Calculated properties

CsRbLiSb (cesium rubidium lithium antimonide) [No. 11] / r2SCAN meta-GGA / elastic-constant Debye temperature TD: 128.8 K
La2Se2HF [No. 187] / HSE06 hybrid DFT / elastic-constant Debye temperature TD: 339.5 K
Y-Ti-Zn compound Y5TiZn6 [No. 71] / r2SCAN meta-GGA / elastic-constant Debye temperature TD: 309.7 K
PbZn2O3 [Immm], on the lattice of BaZn2O3 / DFT-LDA / elastic-constant Debye temperature TD: 346.7 K
TiBi2RuO6 (titanium bismuth ruthenium oxide) [No. 146] / GGA-PBEsol / elastic-constant Debye temperature TD: 381.7 K
Zn2HfZrN4 [P2/m] / HISS+SOC / elastic-constant Debye temperature TD: 399.5 K
K2InBiI6 [R3] / GGA-PBEsol / elastic-constant Debye temperature TD: 92.19 K
Y-Ru-Ga compound Y4Ru4Ga [No. 12], constrained to the Y4Co4Ga lattice / GGA-PBEsol / elastic-constant Debye temperature TD: 283.7 K
ordered Sn0.25Si0.25Ge0.5 [No. 25] / r2SCAN meta-GGA / elastic-constant Debye temperature TD: 348.5 K
HfW2N3 (hafnium tungsten nitride) [No. 11] / r2SCAN meta-GGA / elastic-constant Debye temperature TD: 477.2 K
monoclinic Cs2CdI4 [No. 11] / r2SCAN meta-GGA / elastic-constant Debye temperature TD: 78.88 K
CsRb3P2Br10 [Pmm2], on the lattice of CsRb3P2Cl10 / HSE06 hybrid DFT / elastic-constant Debye temperature TD: 158.8 K
Ta-Pd-Au compound TaPd2Au [No. 139] / HSE06 hybrid DFT / elastic-constant Debye temperature TD: 296.5 K
In4Ga2N3As3 [P-4m2] / r2SCAN meta-GGA / elastic-constant Debye temperature TD: 292.5 K
Cu-In compound Cu3In2 [No. 64] / PET-OMAD-S (machine-learned potential) / elastic-constant Debye temperature TD: 243.8 K
Ta5Sb [P2/m] / GGA-PBEsol / elastic-constant Debye temperature TD: 263.5 K
Y-Zn-In compound YZnIn [No. 187] / PET-MAD-S 1.6 (machine-learned potential) / elastic-constant Debye temperature TD: 309.4 K
NpTe (neptunium telluride) [No. 221] / GGA-PBEsol / elastic-constant Debye temperature TD: 217.0 K
AgIn4I5 [R-3m] / GGA-PBEsol / elastic-constant Debye temperature TD: 102.3 K
YGe3 (yttrium germanide) [No. 63], P = 2 GPa / r2SCAN meta-GGA / elastic-constant Debye temperature TD: 380.7 K
Mg-Ta-Ru compound MgTaRu2 [No. 123] / GGA-PBEsol / elastic-constant Debye temperature TD: 389.5 K
Nb2V2B3 (niobium vanadium boride) [No. 12] / HSE06 hybrid DFT / elastic-constant Debye temperature TD: 682.7 K
BeHgSiSe4 [No. 82] / GGA-PBEsol / elastic-constant Debye temperature TD: 242.4 K
Gd-Au-In compound Gd2Au2In [No. 127] / r2SCAN meta-GGA / elastic-constant Debye temperature TD: 207.1 K
Pt-Ag-Ru compound PtAgRu6 [No. 10], constrained to the CoAgRu6 lattice / GGA-PBEsol / elastic-constant Debye temperature TD: 496.9 K
MgZn3SeTe3 [No. 156], constrained to the MgCd3SeTe3 lattice / GGA-PBEsol / elastic-constant Debye temperature TD: 196.2 K
Cs-Na-Bi compound CsNa2Bi [No. 166] / r2SCAN meta-GGA / elastic-constant Debye temperature TD: 138.2 K
B4P3Bi [Amm2] / GGA-PBEsol / elastic-constant Debye temperature TD: 636.7 K
HgCoS2 (mercury cobalt sulfide) [No. 166] / GGA-PBEsol / elastic-constant Debye temperature TD: 223.0 K
C4H4I2HgN2 [No. 15] / HSE06+D3(BJ) / elastic-constant Debye temperature TD: 130.1 K
CdScPS [R3m] / r2SCAN meta-GGA / elastic-constant Debye temperature TD: 227.6 K
NiAs-type ScTe [P63/mmc] / GGA-PBEsol / elastic-constant Debye temperature TD: 284.5 K